According to HSE06, interstitial H near the interface of Si₃N₄ on the polar faces of Al₀.₂₅Ga₀.₇₅N (5.8 Å into the Al0.25Ga0.75N from interface 2, the N face, (000-1), of Al0.25Ga0.75N against Si3N4, bonded to 1 N at charge +1, bonded to 3 Al at charge -1) (remark: one site in one model; shallow levels aren't counted; its depth differs with its charge) has a lowest-energy charge state with the Fermi level at the Al₀.₂₅Ga₀.₇₅N valence band edge of 1 e and a stable charge state at the CBM of Al₀.₂₅Ga₀.₇₅N of -1 e. According to rev-vdW-DF2, the Rh(PF₃)₃ adsorbate on Rh(111) (remark: a bond is so stretched that an adsorbate may be little more than its pieces; some starts fell apart, so it may be short-lived) has a shortest Rh-Rh bond length at the adsorbate/surface interface of 2.46 angstrom, a minimum bond length from adsorbed-species phosphorus to surface rhodium of 2.16 angstrom, a longest Rh–P bond in the adsorbed species of 2.39 angstrom and a longest F–P bond in the adsorbed species of 1.65 angstrom.